{"formula": "S₂Sb", "sg": "C2/m", "case": "antimony vacancy, site 4i at 0.12 0 0.41, in the growth that favours it most", "xc": "r²SCAN+rVV10 with HSE06 band edges", "ΔEf(q = +1) with the Fermi energy at the VBM [eV]": 0.81, "ΔEf(q = -1) with the Fermi energy at the VBM [eV]": 2.02}
{"formula": "diamond cubic elemental silicon", "sg": "Fd3̄m", "case": "indium–aluminum complex (In_Si–Al_Si)", "xc": "hybrid DFT (HSE06)", "Eb (energy cost of separating the pair) for Fermi energy at the valence band edge [eV]": 0.89, "Eb (energy cost of separating the pair) for Fermi energy at mid-gap [eV]": -0.12, "Eb (energy cost of separating the pair) for Fermi energy at the conduction band edge [eV]": -0.73, "Eb (energy cost of separating the pair) for neutral defects [eV]": 0.89}
{"formula": "C15 Rh₂Yb (111) surface", "case": "terminated by half a plane of Rh, with Yb beneath", "xc": "DFT (r2SCAN)", "γ_surf [J/m²]": 1.83}
{"formula": "rocksalt magnesium monoxide", "case": "scandium–fluorine complex (Sc_Mg–F_O)", "xc": "hybrid DFT (HSE06)", "remark": "another spin is within 0.1 eV", "magnetic moment (q = 0) [μB]": 2}
{"formula": "Cu₂GeMgSe₄ (110) surface", "sg": "I4̄2m", "case": "MgGeSe₂-terminated, with Se beneath, from the bulk band edges", "xc": "DFT (r2SCAN)", "electron affinity χ [eV]": 4.83}
{"formula": "IrPSb", "sg": "P2₁/c", "case": "selenium-for-phosphorus substitution", "xc": "r²SCAN with HSE06 band edges", "remark": "further charges may be stable", "ZPL position for hole capture by a center of charge -1 [eV]": 0.98, "E_rel (h⁺ capture at q = -1) [eV]": 0.32, "mean phonon energy ħω for hole capture at q = -1 [meV]": 22, "lower bound on the Huang–Rhys factor S for hole capture in charge state -1": 14.4, "classical hole capture barrier from the configuration coordinate diagram (initial charge -1) [eV]": 0.34, "vertical emission energy for radiative hole capture by the -1 state [eV]": 0.66}
{"formula": "β-trisilicon tetranitride", "sg": "P6₃/m", "case": "vacancy–carbon complex (V_Si–C_Si)", "xc": "PBE0", "remark": "the host may rearrange around C_Si–v_Si(-1); the host may rearrange around C_Si–v_Si(-2); C_Si–v_Si can rearrange into a lower defect", "trap level Et − Ev (-/2-) [eV]": 2.67}
{"formula": "Ta2Ni3S8", "sg": "Pbam", "case": "W on Ta's site", "xc": "r²SCAN with HSE06 band edges", "remark": "further charges may be stable", "number of singly occupied orbitals in the +1 charge state": 0.00, "number of singly occupied orbitals in the 0 charge state": 1}